| Crystal | Symmetry | Method | V/N [Å³ per atom] |
|---|---|---|---|
| orthorhombic Ba2Ga2Se5 | Pbca | r²SCAN+rVV10 | 28.7 |
| tetragonal CrFeSn4 | I422 | r²SCAN | 20.1 |
| Hf5Ir2Cu3AlSn4 | Cmc21 | r²SCAN | 18.7 |
| monoclinic C24Ca11Th | C2/m | r²SCANh | 16.1 |
| Zr3(CN2)N3 | Pmmm | r²SCAN | 14.3 |
| Ag16FeAl7B8O32 | I-4 | r²SCAN | 10.9 |
| orthorhombic AgCuS4W | I222 | r²SCAN | 23.9 |
| monoclinic GaIr2Pt4Th2 | C2 | r²SCAN | 18.7 |